Simulation summary

We ran PBEsol + transition-state theory with r2SCAN vibrations on Pd2Si [P-62m] (stoichiometric crystal) (remark: the same calculation in r2SCAN missed its lab check on diffusion in compounds; the vibrations may not be converged with the k-points; the crystal distorts easily, so it may depend on the cell; may be far off, as the crystal is nearly unstable; a lower path may exist) and found that its log10 of the net-transport (not tracer) diffusivity of whole formula units in cm²/s at 100 °C (along c) is -31.0, its log10 of the net-transport (not tracer) diffusivity of whole formula units in cm²/s at 300 °C (along c) is -21.4 and its log10 of the net-transport (not tracer) diffusivity of whole formula units in cm²/s at 400 °C (along c) is -18.8.